Computed values

Task: estimate the r2SCAN meta-GGA result for Ga₃Y₄Zn in Imm2.
Answer: mean Bader charge on yttrium atoms 1.56 e, mean Bader charge on zinc atoms -1.43 e and mean Bader charge on gallium atoms -1.60 e

Task: estimate the r2SCAN+rVV10 result for Cl₃HPb in P1̄.
Answer: mean Bader charge on lead atoms 1.32 e, mean Bader charge on hydrogen atoms 0.39 e and mean Bader charge on chlorine atoms -0.57 e

Task: estimate the r2SCAN meta-GGA result for Co₂NTa₄ in Fd3̄m.
Answer: mean Bader charge on tantalum atoms 0.94 e, mean Bader charge on cobalt atoms -0.93 e and mean Bader charge on nitrogen atoms -1.88 e

Q: What does r2SCAN meta-GGA give for CuMg₅Pd₄ in P4/mmm?
A: The mean Bader charge on magnesium atoms is 1.58 e, the mean Bader charge on palladium atoms is -1.62 e and the mean Bader charge on copper atoms is -1.42 e.

Task: estimate the r2SCAN meta-GGA result for AgF₈LiPd₂ in Cmmm.
Answer: mean Bader charge on lithium atoms 0.93 e, mean Bader charge on silver atoms 0.99 e, mean Bader charge on palladium atoms 1.57 e and mean Bader charge on fluorine atoms -0.63 e

Q: What does r2SCAN meta-GGA give for CGe₂LaW₂ in P4/mmm?
A: The mean Bader charge on lanthanum atoms is 1.55 e, the mean Bader charge on tungsten atoms is 0.78 e, the mean Bader charge on germanium atoms is -0.73 e and the mean Bader charge on carbon atoms is -1.64 e.

Task: estimate the r2SCAN meta-GGA result for As₂MgPd₅ in C2/m.
Answer: mean Bader charge on magnesium atoms 1.62 e, mean Bader charge on palladium atoms -0.30 e and mean Bader charge on arsenic atoms -0.05 e

Task: estimate the r2SCAN+U result for SrYFe2O6 in Pmn21.
Answer: mean Bader charge on strontium atoms 1.61 e, mean Bader charge on yttrium atoms 2.25 e, mean Bader charge on iron atoms 1.92 e and mean Bader charge on oxygen atoms -1.28 e